Simulation summary

r²SCAN run on Y₈C₃NS₄ (space group R3̄m, No. 166), neutral missing sulfur atom (site 2 of 2), periodic cell with 32 atoms finished: mean outward NN displacement Δr around the defect = -0.007 Å, largest displacement magnitude among host-lattice atoms = 0.039 Å
r2SCAN+SOC run on HfIrIn (space group P6̄2m, No. 189), neutral missing hafnium atom, 27-atom supercell, referenced to the pure elements (remark: doubtful: it includes the strain energy of another functional's geometry) finished: defect formation enthalpy ΔH_f = 3.34 eV
HSE run on Cd5S3Se2 (space group Immm), Bi substituting for S (site 1 of 2), 1 in 9 finished: calculated highest occupied to lowest unoccupied eigenvalue gap = 0.000 eV
HSE run on AgCu₂ (space group I4/mmm, No. 139), neutral missing silver atom, periodic cell with 27 atoms finished: DOS near E_F (about ±0.4 eV) = 0.235 states/eV per atom
HSE run on La₃PAs₂(010) surface (space group Immm, No. 71), thickness t = 12.1 Å (remark: doubtful: this k-mesh is coarse for a metal) finished: electron affinity (EA) = 3.75 eV
r²SCAN run on Fr2MgH4 (space group I4/mmm), neutral H interstitial, 35-atom cell finished: largest displacement magnitude among host-lattice atoms = 0.103 Å
r2SCAN+D3(BJ) run on LaCuO₃ (space group Pbcm, No. 57) finished: formation energy per atom = -2.26 eV/atom
rVV10 run on CaSb₂F₁₂ (space group C2, No. 5), neutral missing fluorine atom (site 1 of 6), periodic cell with 45 atoms finished: net spin magnetisation per cell = 1 Bohr magnetons, largest local magnetic moment (spin contribution) = 0.153 Bohr magnetons
SevenNet-l3i5 (machine-learned potential) run on Y₃Ag₂In (space group P4/mmm, No. 123) finished: elastic constant C44 = 27.48 GPa, Voigt-Reuss-Hill Poisson ratio ν_VRH = 0.358, longitudinal sound velocity v_l (polycrystalline) = 3.676 km s⁻¹, polycrystalline transverse sound velocity = 1.729 km s⁻¹, Debye temperature from elastic constants = 197.5 K
SOGGA run on La₄Pt₃Zn (space group Pmm2, No. 25), neutral missing platinum atom (site 1 of 3), periodic cell with 32 atoms finished: DOS near E_F (about ±0.4 eV) = 0.856 states/eV per atom
r2SCAN+D3(BJ)-ATM run on AcScO₃ (space group R3̄c, No. 167), neutral missing actinium atom, 40-atom supercell, referenced to the pure elements finished: defect formation enthalpy ΔH_f = 13.52 eV
HSE run on Mg₃In₂SnO₈ (space group Cm, No. 8) finished: calculated maximum bandgap in the neighbourhood of the Fermi energy = 3.020 eV, calculated highest occupied to lowest unoccupied eigenvalue gap = 3.020 eV
r²SCAN run on Ba₂CuGa₃Ge₄ (space group C222, No. 21), zinc replacing gallium (4-fold site), 1 out of 9 (remark: doubtful: the k-mesh, or the interpolation on it, may be too coarse) finished: cell parameter a = 6.525 Å, lattice constant b = 6.551 Å
HSE run on Y₂SnC(112̄0) surface (space group R3̄m, No. 166), thickness t = 7.2 Å finished: calculated band gap E_g = 0.00 eV
DD-RSH-CAM run on La₂NiPtO₆ (space group C2/m, No. 12) (remark: not the ground state) finished: calculated maximum bandgap in the neighbourhood of the Fermi energy = 3.929 eV, calculated highest occupied to lowest unoccupied eigenvalue gap = 3.929 eV, largest local magnetic moment (spin contribution) = 1.825 Bohr magnetons
HSE run on CdHg₂Se₂Te(110) surface (space group Cmc2₁, No. 36), thickness t = 6.6 Å finished: calculated lowest direct bandgap = 1.988 eV
r²SCAN run on Zn₅SSe₃Te (space group Cm, No. 8), neutral fluorine interstitial, 30-atom supercell, referenced to the pure elements finished: defect formation enthalpy ΔH_f = -2.17 eV
Stillinger-Weber (force field) run on Hg₆Cd₂SeS₃Te₄ (space group Pm, No. 6) finished: polycrystalline transverse sound velocity = 1.569 km s⁻¹, Debye temperature from elastic constants = 169.6 K
vdW-DF run on AuAgF6 (space group P312), neutral Ag interstitial, 24-atom cell (remark: doubtful) finished: net spin magnetisation per cell = 0.001 Bohr magnetons, largest local magnetic moment (spin contribution) = 0.000 Bohr magnetons
r²SCAN run on MnFeB8 (space group P2/m) finished: DOS near E_F (about ±0.4 eV) = 0.206 states/eV per atom, spin polarisation in the vicinity of the Fermi level = -10.69 %, shear modulus (VRH average) = 238.0 GPa, Hill Young's modulus E_H = 557.6 GPa, largest local magnetic moment (spin contribution) = 0.686 Bohr magnetons, formation energy referenced to the Pnnm phases of MnB₄ and FeB₄ = -3.058 meV atom⁻¹
r²SCAN run on HgGa4P4Se (space group Cm), Sn substituting for P (site 1 of 4), 1 in 12 finished: substitution energy = 1.85 eV
GGA-PBEsol run on WNi₂Cu (space group P4/mmm, No. 123) finished: mean atomic volume = 11.9 A^3/atom
rVV10 run on HgP₂ (space group Cm, No. 8), tellurium replacing phosphorus (site 2 of 2), 1 out of 24 finished: substitution energy = 1.21 eV
PET-OMat-S (machine-learned potential) run on Y3PdAl5 (space group P31m), neutral Al vacancy (6-fold site), 27-atom cell, from the pure elements finished: defect formation enthalpy ΔH_f = 2.18 eV